Computed values

TiAs in P-6m2, -3% biaxial strain in the (0001) plane, other dimensions held by LDA → density of states within about 0.2 eV of the Fermi level 1.141 states/eV per atom, mean Fermi velocity 2.348 10⁵ m/s, spin polarisation near the Fermi level -13.19 %, largest spin moment on one atom 0.492 μB, energy relative to the unstrained cell 24.81 meV/atom, mean in-plane stress, positive in tension -8.222 GPa
Zr₂Pd₂LiAg in Amm2, no. 38 by HISS → calculated band gap 0.00 eV
Ti₃C in R-3c, no. 167, at the lattice parameters of Ti₃O by GFN1-xTB (tight binding) (remark: without LO-TO splitting) → highest zone-center phonon 473 cm⁻¹
chalcopyrite ZnSnAs₂, -0.5% biaxial strain parallel to (001) by PET-MAD-S 1.6 (machine-learned potential) → lowest optical phonon at the zone centre (negative if imaginary) 71.53 cm⁻¹
NiCu₃Ag₂ in P-3m1, no. 164 by OFR2 → formation energy 0.15 eV per atom
ordered Rb₀.₅K₀.₅MgP in P4mm, no. 99 by PET-OMat-S (machine-learned potential) → formation energy -0.64 eV per atom
TiPtGe in P6₃/mmc, no. 194 by r2SCAN → density 11.37 g/cm³, mean distance to the nearest neighbour 2.613 Å, lattice constant a 4.332 Å, lattice constant c 5.673 Å, mean distance from the Pt site to its 11 nearest neighbours 2.766 Å
W2Co in I4/mcm by MACE-MPA-0 (machine-learned potential) → lowest optical phonon at the zone centre (negative if imaginary) 58.71 cm⁻¹
YSi in P21/m by PET-OMat-S (machine-learned potential) → volume 21.7 Å³ per atom
Ru₂IrSi₃ in P4/mmm, no. 123 by PBEsol → density of states within about 0.2 eV of the Fermi level 0.530 states/eV per atom, shear modulus (Hill average) 63.26 GPa, Young's modulus (Hill average) 176.2 GPa, elastic constant C11 317.8 GPa, elastic constant C12 295.9 GPa, elastic constant C13 207.9 GPa
NaDyS₂ in R-3m, no. 166, -1% biaxial strain parallel to (11-20) by r2SCAN+SOC → magnetic moment 1.24 μB per atom
Zr₃MnO in Pm-3m, no. 221, -1% strain applied along the [110] axis by CHGNet 0.3.0 (machine-learned potential) → volume 18.3 Å³ per atom